Co2FeMn (Imm2)
functional: r2SCAN
remark: metallic, and in good metals electrons carry most of the heat
B/G ratio: 1.63
longitudinal elastic wave velocity (vl): 6.25 km s⁻¹
transverse acoustic velocity: 3.64 km s⁻¹
mean sound speed: 4.03 km s⁻¹
characteristic Debye temperature Θ: 528 K
minimum lattice thermal conductivity: 1.5 W m⁻¹ K⁻¹

Hg4AsI5 (Cmce)
functional: HSE06
theoretical direct band gap: 1.83 eV
theoretical electronic band gap Eg with SOC included: 1.63 eV
theoretical direct band gap with SOC: 1.63 eV

BaK2P2O7 (R32)
functional: r2SCAN
valence-band hole effective mass within the ab plane: 20 m_0
hole effective mass along the c axis: 26 m_0

CdHg4MgLi2 (R-3m)
functional: r2SCAN
bare conduction-electron plasma energy Ep: 7.49 eV
minimum unscreened plasma energy over polarizations: 7.35 eV
lowest volume plasmon energy Ep: 8.47 eV
LSPR quality factor −ε′/ε″ (λ = 633 nm): 1.5
fraction of incident sunlight absorbed by an opaque specimen: 15 %
luminous transmittance T_lum for a 10 nm thin film: 22 %

AlGa4Ni (I4/mcm)
functional: r2SCAN
formation energy from the elements: -0.19 eV per atom

La2MgBi4 (P-4m2)
functional: r2SCAN+rVV10
density of states at the Fermi energy: 0.31 per eV per atom

GaCu2Pd8 (C2/m)
functional: r2SCAN
ρ × λ (worst axis): 16.9 ×10⁻¹⁶ Ω m²

Cr5KSe8 (C2/m)
functional: r2SCAN
average volume of potassium atoms by Bader partitioning: 23.2 Å^3
average volume of chromium atoms by Bader partitioning: 10.7 Å^3
average volume of selenium atoms by Bader partitioning: 28.7 Å^3